formula, space group, system, method, remark, electron affinity (EA) [eV], experimental value
Hf2N2O (1 0 1), "I4/mmm, No. 139", 11.2 Å slab, TPSS, -, 2.5, -
AlAs3GaIn3N2 (0 1 0), "Cm, No. 8", 5.8 Å slab, LDA, -, 4.6, -
KCl, -, "(110) film, about 9 Å thick", PBE, -, 1.5, -
2H-Ge (11-20), -, 4.0 Å thick hydrogen-passivated film, LDA, -, 2.9, -
Ge2Si (1 0 0), "Imma, No. 74", 4.0 Å thick hydrogen-passivated film, r²SCAN, -, 2.7, -
t-HfO2 (1 0 1), -, 11.7 Å slab, PBEsol, -, 2.6, HfO2 (phase not stated): electron affinity 2.5 eV
Al3AsIn3P3Sb2 (10-10), "P31m, No. 157", 12.6 Å slab, B3LYP, -, 3.5, -
BBeLiO3 (0 1 0), "P-1, No. 2", 7.9 Å slab, PBE, -, 1.1, -
In2SeS, R3m, "sheet, 1 layer", HSE06@PBE, doubtful, 4.1, -
rock-salt NSc (0 0 1), "Fm-3m, No. 225", 6.7 Å slab, PBEsol, -, 3.5, -
Ge3Si2Sn (11-20), "P3m1, No. 156", 8.1 Å thick hydrogen-passivated film, PBE, -, 3.4, -
low quartz (O2Si), -, "(10-10) facet, 5.7 Å slab", PBEsol, -, 5.2, O2Si (amorphous): electron affinity 0.9 eV (298 K)
ordered Sn0.5Ge0.5S, "P21/m, No. 11", "atomically thin sheet, 2 layers thick", rev-vdW-DF2, -, 4.1, -
layered hexagonal AlN (10-10), -, 17.2 Å slab, MS2, -, 2.5, "AlN (phase not stated): electron affinity 1.9 eV (clean surface, approximate)"
pyrite-type OsS2 (0 0 1), -, 8.5 Å slab, PBE, -, 4.4, -
Si3GeSn2, Imm2, "(100) surface, 6.2 Å film, hydrogen-capped", HSE06@PBE, -, 3.3, -
SSeSn, "P63mc, No. 186", "atomically thin sheet, 2 layers thick", PBE+D3(BJ), doubtful, 5.5, -
As2CdSrZn (11-20), "P3m1, No. 156", 8.6 Å slab, HSE06@PBE, -, 3.1, -
SSeW, "P-3m1, No. 164", "atomically thin sheet, 3 layers thick", r²SCAN, doubtful, 4.3, -
SrAgSF, P4/nmm, "(100) surface, 8.1 Å film", PBEsol+D3(BJ), -, 3.0, -
AlAs3In2 (1 0 0), "I-4m2, No. 119", 4.3 Å slab, LDA, -, 3.9, -
O2Ti-B (0 0 1), -, 18.8 Å slab, PBE, -, 4.4, "O2Ti (rutile, P42/mnm): electron affinity 4 eV (single crystal, derived from Au barrier height, assuming effective mass 9 m0, Au Schottky barrier)"
In5N4As, Imm2, "(100) surface, 7.3 Å film", r²SCAN, -, 4.6, -
phenacite-type Ge3N4 (0001), -, 7.7 Å slab, PBEsol, -, 5.1, -
LiH, Fm-3m, "(110) surface, 5.6 Å film", PBE+D3, -, 1.1, -
wurtzite HgS, P63mc, "(10-10) surface, 11.0 Å film", PBE, -, 5.1, -
NOTa (0 0 1), "C2/m, No. 12", 19.3 Å slab, PBE, -, 4.3, -
cuprite-type Ag2O (1 1 1), -, 5.4 Å slab, r²SCAN, -, 4.6, -
Li2NbO6Ta (0 1 0), "Amm2, No. 38", 9.8 Å slab, HSE06@PBE, -, 3.7, -
Mg3SSeTe, Imm2, "(100) surface, 10.7 Å film", r²SCAN, -, 3.1, -
chalcopyrite BeN2Si (1 1 0), -, 8.6 Å slab, rSCAN, -, 3.4, -
AsPTe3, -, atomically thin sheet, r²SCAN, -, 4.1, -